DFT results

α-cristobalite SiO2(101) with 4.9 single silanols per nm², reaction O-Ge(OEt)3* + NH3 → O-Ge(NH2)(OEt)2* + EtOH (co-reactant's ligand exchange; following O-H* + Ge(OEt)4 → O-Ge(OEt)3* + EtOH; the grafted Ge is bonded to one O of the surface), 1.63 nm² cell by transition-state theory on r2SCAN+rVV10 (remark: this method missed its lab check on barriers; a higher saddle may lie on the way; the products lie above the transition state) → common logarithm of the reaction rate in s⁻¹ per open site under 1 Torr of reactant gas at 100 °C 0.8, common logarithm of the reaction rate in s⁻¹ per open site under 1 Torr of reactant gas at 200 °C 0.7, common logarithm of the reaction rate in s⁻¹ per open site under 1 Torr of reactant gas at 300 °C 0.7, common logarithm of the reaction rate in s⁻¹ per open site under 1 Torr of reactant gas at 400 °C 0.7, log10 of the rate constant (s⁻¹) for reaction from the adsorbed state at 100 °C 2.4, log10 of the rate constant (s⁻¹) for reaction from the adsorbed state at 200 °C 4.2
silicon (100)-(2×1) surface, dimer dangling bonds each saturated by one H, reaction Si-H* + VOCl3 → Si-VOCl2* + HCl (ligand exchange on a hydrogen-ended surface), 1.18 nm² slab cell by transition-state theory on rev-vdW-DF2//r2SCAN+rVV10 (remark: not checked against measurements) → common logarithm of the barrier-crossing frequency per free site, in s⁻¹, from the gas at 1 Torr and 100 °C -12.0, common logarithm of the barrier-crossing frequency per free site, in s⁻¹, from the gas at 1 Torr and 200 °C -9.1, common logarithm of the barrier-crossing frequency per free site, in s⁻¹, from the gas at 1 Torr and 300 °C -7.3, common logarithm of the barrier-crossing frequency per free site, in s⁻¹, from the gas at 1 Torr and 400 °C -5.9, log10 of the rate constant in s⁻¹ from the adsorbed state at 100 °C -4.7, log10 of the rate constant in s⁻¹ from the adsorbed state at 200 °C -1.0
bare amorphous HfO2 surface, ligand transfer O* + CF4 → O-CF3* + F*, which hands F to a top Hf atom (originally bonded to 5 O), lateral cell area of 1.19 nm² by transition-state theory on HSE06-D3(BJ)//r2SCAN+rVV10 (remark: not checked against measurements; a lower path may exist; one patch of a glass that a learned potential made) → log10 of the gas-surface reaction rate per open site in s⁻¹ at 1 Torr and 150 °C, gas phase as the initial state -17.3, log10 of the gas-surface reaction rate per open site in s⁻¹ at 1 Torr and 250 °C, gas phase as the initial state -13.6, log10 of the gas-surface reaction rate per open site in s⁻¹ at 1 Torr and 350 °C, gas phase as the initial state -11.0, log10 of the rate constant (s⁻¹) from the adsorbed state at 150 °C -10.5, log10 of the rate constant (s⁻¹) from the adsorbed state at 250 °C -6.2, log10 of the rate constant (s⁻¹) from the adsorbed state at 350 °C -3.2
otherwise clean GaP(001)-2×4 with mixed dimers, reaction PH3(g) + Cl* → PH2* + HCl(g) (exchange with a surface group; the molecule's H atom bonds to the surface group's Cl atom, and the rest of the molecule stays on the surface) at a surface Ga atom, a neighbouring P bears H, 2.36 nm² cell by transition-state theory on HSE06-D3(BJ)//r2SCAN+rVV10 (remark: not checked against measurements; a lower path may exist; the barrier may be largely the molecule's release from another site; the products lie above the transition state) → common logarithm of the reaction rate in s⁻¹ per open site under 1 Torr of reactant gas at 400 °C -0.8, common logarithm of the reaction rate in s⁻¹ per open site under 1 Torr of reactant gas at 550 °C -0.2, common logarithm of the reaction rate in s⁻¹ per open site under 1 Torr of reactant gas at 700 °C 0.3, log10 of the rate constant (s⁻¹) for reaction from the adsorbed state at 400 °C 3.3, log10 of the rate constant (s⁻¹) for reaction from the adsorbed state at 550 °C 5.0, log10 of the rate constant (s⁻¹) for reaction from the adsorbed state at 700 °C 6.1
otherwise H-covered Si(001)-2×1, reaction SiHCl3(g) → SiHCl2* + Cl* (dissociative adsorption; SiHCl2 goes to the P atom and Cl to the Si atom) at the two atoms of one dimer (bare Si and bare P), 2.36 nm² cell by transition-state theory on rev-vdW-DF2//r2SCAN+rVV10 (remark: r2SCAN+rVV10 missed its lab check on barriers) → common logarithm of the barrier-crossing frequency per free site, in s⁻¹, from the gas at 1 Torr and 400 °C -1.2, common logarithm of the barrier-crossing frequency per free site, in s⁻¹, from the gas at 1 Torr and 600 °C -0.7, common logarithm of the barrier-crossing frequency per free site, in s⁻¹, from the gas at 1 Torr and 800 °C -0.4, common logarithm of the barrier-crossing frequency per free site, in s⁻¹, from the gas at 1 Torr and 1000 °C -0.1, log10 of the rate constant in s⁻¹ from the adsorbed state at 400 °C 7.5, log10 of the rate constant in s⁻¹ from the adsorbed state at 600 °C 8.4
β-Si3N4(0001) with 6.0 NH2 and 6.0 NH per nm², etch step (*N)SiF3 + H2S(g) → *NH + SiF3(SH)(g) (H2S breaking the last Si-N back bond; once the site has reacted with 2 HF; the site also has a dative bond), 1.50 nm² cell by transition-state theory on RPBE//r2SCAN+rVV10 (remark: r2SCAN+rVV10 missed its lab check on barriers; other bonds change too; the reference surface relaxed to a lower form) → log10 of the elementary-step rate per free surface site in s⁻¹ from the gas at p = 1 Torr and T = 25 °C -23.0, log10 of the elementary-step rate per free surface site in s⁻¹ from the gas at p = 1 Torr and T = 250 °C -12.2, log10 of the elementary-step rate per free surface site in s⁻¹ from the gas at p = 1 Torr and T = 600 °C -6.3
bare 4H polytype SiC(11-20), etch step CHF3(g) → CF2 (on 1 C and 1 Si) + F (on 1 Si) + H (on 1 C) (CHF3 breaking its C-F bond), lateral cell area of 1.07 nm² by transition-state theory on HSE06-D3(BJ)//r2SCAN+rVV10 (remark: not checked against measurements; other bonds change too) → log10 of the gas-surface reaction rate per open site in s⁻¹ at 1 Torr and 25 °C, gas phase as the initial state 4.6, log10 of the gas-surface reaction rate per open site in s⁻¹ at 1 Torr and 250 °C, gas phase as the initial state 3.4, log10 of the gas-surface reaction rate per open site in s⁻¹ at 1 Torr and 600 °C, gas phase as the initial state 3.0, log10 of the rate constant (s⁻¹) from the adsorbed state at 25 °C 9.2, log10 of the rate constant (s⁻¹) from the adsorbed state at 250 °C 10.6, log10 of the rate constant (s⁻¹) from the adsorbed state at 600 °C 11.4
bare Ge(111), with adatoms and rest atoms (2×2), etch step SF4(g) → F (on 1 Ge) + SF3 (on 1 Ge) (SF4 breaking its S-F bond), 1.66 nm² cell by transition-state theory on RPBE//r2SCAN+rVV10 (remark: not checked against measurements) → log10 of the elementary-step rate per free surface site in s⁻¹ from the gas at p = 1 Torr and T = 25 °C -3.0, log10 of the elementary-step rate per free surface site in s⁻¹ from the gas at p = 1 Torr and T = 250 °C -1.2, log10 of the elementary-step rate per free surface site in s⁻¹ from the gas at p = 1 Torr and T = 600 °C 0.0
H-terminated Ge(001)-(2×1) except at the reaction site, reaction SiH2Cl2(g) → SiHCl2* + H* (dissociative adsorption; SiHCl2 goes to the Sn atom and H to the Ge atom) at the two atoms of one dimer (bare Ge and bare Sn), 2.56 nm² slab cell by transition-state theory on HSE06-D3(BJ)//r2SCAN+rVV10 with a ωB97M-V cluster correction (remark: r2SCAN+rVV10 missed its lab check on barriers; one fragment hasn't reached its own site; the saddle may be that of another motion) → common logarithm of the barrier-crossing frequency per free site, in s⁻¹, from the gas at 1 Torr and 300 °C 0.6, common logarithm of the barrier-crossing frequency per free site, in s⁻¹, from the gas at 1 Torr and 400 °C 0.8, common logarithm of the barrier-crossing frequency per free site, in s⁻¹, from the gas at 1 Torr and 500 °C 0.9, log k (base 10, s⁻¹) relative to an intermediate as the starting state, T = 300 °C 6.3, log k (base 10, s⁻¹) relative to an intermediate as the starting state, T = 400 °C 7.3, log k (base 10, s⁻¹) relative to an intermediate as the starting state, T = 500 °C 8.0
hydroxylated anatase TiO2(001) with 4.7 terminal OH/nm², reaction O-H* + ZrCl4 → O-ZrCl3* + HCl (first ligand exchange), 1.28 nm² slab cell by transition-state theory on RPBE//r2SCAN+rVV10 (remark: r2SCAN+rVV10 missed its lab check on barriers) → common logarithm of the barrier-crossing frequency per free site, in s⁻¹, from the gas at 1 Torr and 200 °C -10.8, common logarithm of the barrier-crossing frequency per free site, in s⁻¹, from the gas at 1 Torr and 300 °C -8.8, common logarithm of the barrier-crossing frequency per free site, in s⁻¹, from the gas at 1 Torr and 400 °C -7.5
hydroxylated Al2O3(0001) of the α phase, with 15.3 bridging OH groups per nm², reaction O-H* + SiH3Cl → O-SiH3* + HCl (first ligand exchange), periodic cell with a 1.37 nm² cross section by transition-state theory on HSE06-D3(BJ)//r2SCAN+rVV10 (remark: r2SCAN+rVV10 missed its lab check on barriers) → common logarithm of the reaction rate in s⁻¹ per open site under 1 Torr of reactant gas at 100 °C -1.2, common logarithm of the reaction rate in s⁻¹ per open site under 1 Torr of reactant gas at 200 °C -0.7, common logarithm of the reaction rate in s⁻¹ per open site under 1 Torr of reactant gas at 300 °C -0.3, common logarithm of the reaction rate in s⁻¹ per open site under 1 Torr of reactant gas at 400 °C -0.1, log10 of the rate constant (s⁻¹) for reaction from the adsorbed state at 100 °C 3.1, log10 of the rate constant (s⁻¹) for reaction from the adsorbed state at 200 °C 4.9